Calculated properties

Calculations on In$_2$AlGaN$_3$As [Cm] with PET-OMat-S (machine-learned potential) yield an E$_f$ of -0.2 eV/atom.

With DFT (PBE), we obtain for TiNbMo2 [Imm2] an average volume per atom of 16 Å³/atom.

Calculations on Cu$_2$SbBr [P3m1] with PET-OMat-S (machine-learned potential) yield an E$_f$ of 0.0 eV/atom.

With PBE+U, we obtain for Mn$_2$AgO$_4$ [Fd-3m] an a of 8.800 Å. As measured, it has a = 8.65 Å.

With DFT (PBEsol), we obtain for ordered Hf$_{0.5}$Ti$_{0.5}$N [P-6m2] (biaxially strained by -2% in the (11-20) plane) (remark: doubtful) a Fermi-surface average of v$_F$ of 4.378 10⁵ m/s.

With DFT (r2SCAN), we obtain for OsSb$_2$ [Pnnm] (-2% [100] uniaxial strain) a directional harmonic mean hole mass ⟨1/m$_h$*⟩⁻¹ of 0.430 m_e, a strain-induced change in total energy of 6.081 meV/atom and a σ$_{uniaxial}$ (tensile > 0) of -4.451 GPa.

With LAK, we obtain for alpha-Pt$_2$Si an E$_f$ of -0.8 eV/atom. Measurements on Pt2Si (I4/mmm) find a formation enthalpy of -213.4 kJ/mol, or -0.73719 eV/atom.

With DFT-LDA, we obtain for RuFeSe$_4$ [P2/m] a first-shell ⟨d⟩ at the Se site of 2.401 Å.

Calculations on HgPbBi$_2$ [P3m1] with DFT (PBEsol) yield an E$_f$ of 0.2 eV/atom.

With DFT-LDA, we obtain for ZrSiGe$_2$ [Pmm2] an E$_f$ of 0.2 eV/atom.

Calculations on HFeO$_2$ [P-1] (at p = 6 GPa) with PBEsol+U yield a magnetic moment per atom of 0.0 μB per atom.

With MACE-MPA-0 (machine-learned potential), we obtain for LaAg$_2$ [Imma] ((010) in-plane biaxial strain of +3%, no out-of-plane cell relaxation) a strain-induced change in total energy of 17.74 meV/atom and a half-trace of the in-plane stress tensor (compression negative) of 3.534 GPa.

With DFT (PBEsol), we obtain for Cu2O [R-3m] (+1.2% uniaxial strain along [1-100]) an a of 6.355 Å, a unit-cell parameter c of 10.54 Å, a density of 3.919 g/cm³, a mean nearest-neighbour distance of 1.837 Å, a shortest O–neighbor distance in the first coordination shell of 1.828 Å and a maximum distance from O to its first-shell neighbors of 1.882 Å. Measurements on unstrained Cu2O (cuprite, Pn-3m) find a density of 6.1047 g/cm³ (299 K, X-ray density).

Calculations on MnVCS [P3m1] with DFT (PBEsol) yield a magnetic moment per atom of 0.4 μB per atom.

Calculations on FeMoPSb [P3m1] with DFT (PBEsol) yield a density of 8.293 g/cm³, a mean nearest-neighbour distance of 2.381 Å, an a of 3.281 Å, a unit-cell parameter c of 6.542 Å and an average distance from the Sb site to its 6 nearest neighbors of 2.684 Å.

With DFT (PBE), we obtain for LaYAl$_2$O$_6$ [R32] (remark: doubtful) a directional harmonic mean hole mass ⟨1/m$_h$*⟩⁻¹ of 1.013 m_e.